{"compound": "triclinic Al1 Ga3 S2 Se4", "space_group": "P1", "method": "r²SCAN", "electron effective mass m* [m0]": 0.22}
{"compound": "monoclinic Bi1 Te2", "space_group": "C2/m", "system": "nanosheet, 3 layers", "method": "rVV10", "remark": "doubtful", "electron effective mass m* [m0]": 0.41}